- ordered In<sub>0.25</sub>Al<sub>0.75</sub>As<sub>0.75</sub>Sb<sub>0.25</sub> (#156): BEEF-vdW (remark: doubtful: the gap is so narrow that the bands may be inverted) electron effective mass m* 0.05 m₀
- BeZn3S4 (I-42m): AM05+U electron effective mass m* 0.23 m₀